Calculations on Si3Ge (P-4m2) with Zn on 2.08% of the Si sites (7.5×10²⁰ cm⁻³) (ordered alloy, periodic array of neutral dopants, site beside 2 Si and 2 Ge, at the undoped r2SCAN lattice, site symmetry mm2, no spin-orbit coupling) with HSE06 on r2SCAN geometries (remark: not checked against measurements; another form is close in energy, and other methods may prefer it; unreliable, as the coarse k-mesh may polarize the carriers falsely) yield an Ev(minority spin) − Ev(majority spin) of 0.077 eV and a conduction-band-edge spin splitting ΔEc (minority − majority) of 0.005 eV.